Simulation summary

zinc monoselenide, Mo interstitial defect (Mo_i)
functional: G0W0 from r2SCAN + r2SCAN relaxation energies
remark: a lower state may be missing; less sure for a partly filled d or f shell; the host's gap may be too narrow; not converged with the cell's size; not checked against measurements
(+/0) charge transition level above the VBM: 2.32 eV

gallium mononitride, W dopant on a Ga site (W_Ga), M_tot = 1 μ_B at q = +2, M_tot = 2 μ_B at q = +1
functional: HISS
remark: this method missed its lab check
(2+/+) charge transition level above the VBM: 2.13 eV
(2+/+) charge transition level below the CBM: 1.92 eV

C on S's site in free-standing monolayer SnS (puckered)
functional: rev-vdW-DF2
remark: an unsure charge correction; its spin or shape changed in this method; such values missed their lab check
(2+/+) charge transition level above the VBM: 0.05 eV
(2+/+) charge transition level below the CBM: 1.45 eV
absolute (+2/+1) transition level (vacuum level = 0): -4.74 eV

elemental silicon, Cl interstitial defect (Cl_i), most stable geometry for each charge state
functional: DFT-r2SCAN
(+/0) charge transition level above the VBM: 0.72 eV
rate of change with pressure of ET − EV for the (+1/0) level: -15 meV/GPa
pressure coefficient of EC − ε(+1/0): -3 meV/GPa

B-ditantalum pentoxide [C2/c, #15], Mo dopant on a Ta site (Mo_Ta)
functional: DD-RSH-CAM
remark: less sure for a partly filled d or f shell
(+/0) charge transition level above the VBM: 3.25 eV
donor ionization energy (+/0): 2.40 eV

1T-hafnium(IV) sulfide, Li interstitial defect (Li_i)
functional: r2SCAN+rVV10 with HSE06 band edges + a hydrogenic model with r2SCAN's band mass
remark: a lower state may be missing
(+/0) charge transition level above the VBM: 1.83 eV
donor ionization energy (+/0): 0.02 eV

m-hafnium(IV) oxide, vacancy–La complex (V_O–La_Hf), 3-fold Hf-coordinated O site, mean distance 2.08 Å, total magnetic moment 1 μB for q = 0 and 0 μB for q = -1
functional: DFT-r2SCAN
remark: this method missed its lab check
acceptor ionization energy (0/-): 3.87 eV
(0/-) charge transition level below the CBM: 0.71 eV

h-boron nitride [P63/mmc, #194], Cl dopant on a N site (Cl_N)
functional: DFT-HSE06
remark: the host's gap may be too narrow
(0/2-) charge transition level above the VBM: 4.98 eV
(0/2-) charge transition level below the CBM: 0.53 eV

O_i defect in amorphous In-Ga oxide, cation ratio In:Ga = 2:1, at a site where it rests at charge 0 as a peroxide ion, with O bonded to Ga at 2.02 Å, Ga at 2.02 Å, In at 2.30 Å, and O bonded to In at 2.20 Å, In at 2.21 Å
functional: DFT-HSE06
remark: a learned potential made the glass; not checked against measurements, and a related check on crystals missed; one site in one model
(0/2-) charge transition level above the VBM: 1.67 eV

O-substitutional C in freestanding ML SnO
functional: r2SCAN+rVV10
remark: such values missed their lab check
acceptor ionization energy (0/-): 1.50 eV
(0/-) charge transition level below the CBM: 1.91 eV
absolute (0/-1) transition level (vacuum level = 0): -4.35 eV
(-/2-) charge transition level above the VBM: 2.80 eV
(-/2-) charge transition level below the CBM: 0.61 eV
absolute (-1/-2) transition level (vacuum level = 0): -3.05 eV

corundum-type gallium sesquioxide, As interstitial defect (As_i)
functional: r2SCAN with HSE06 band edges + a hydrogenic model with r2SCAN's band mass
remark: a lower state may be missing; the host's gap may be too narrow
(+/0) charge transition level above the VBM: 4.62 eV
donor ionization energy (+/0): 0.02 eV

Te-substitutional Ga in freestanding ML GaTe
functional: r2SCAN+rVV10 + SOC
remark: such values missed their lab check
(2+/+) charge transition level above the VBM: -0.80 eV
(2+/+) charge transition level below the CBM: 2.51 eV
absolute (+2/+1) transition level (vacuum level = 0): -6.21 eV
(+/0) charge transition level above the VBM: 0.00 eV
donor ionization energy (+/0): 1.71 eV
absolute (+1/0) transition level (vacuum level = 0): -5.41 eV

excess Co atom in a SiC:H dielectric with 42% H, most stable site in each amorphous cell, cell-averaged
functional: PBEsol on r2SCAN geometries
remark: not checked against measurements; the glass is a bond-switching model
acceptor ionization energy (0/-): 1.45 eV

substitutional Ni on the Mo site in freestanding 2H-MoS2 monolayer
functional: DFT-HSE06
remark: such values missed their lab check
(+/0) charge transition level above the VBM: 0.36 eV
donor ionization energy (+/0): 1.86 eV
absolute (+1/0) transition level (vacuum level = 0): -6.01 eV
acceptor ionization energy (0/-): 1.33 eV
(0/-) charge transition level below the CBM: 0.89 eV
absolute (0/-1) transition level (vacuum level = 0): -5.04 eV

cubic diindium trioxide, O monovacancy (V_O), M_tot = 0 μ_B at q = +2, M_tot = 1 μ_B at q = +1
functional: DFT-r2SCAN
remark: one charge would lose its carrier to a band; this method missed its lab check
(2+/+) charge transition level above the VBM: 1.69 eV
(2+/+) charge transition level below the CBM: -0.02 eV

zinc-blende SiGe [F-43m], Rh on Si's site, an ordered alloy, net spin 0 μB at charge +1 and 1 μB at charge 0
functional: DFT-HSE06
remark: the same atoms are lower as another defect
(+/0) charge transition level above the VBM: 0.48 eV
donor ionization energy (+/0): 0.61 eV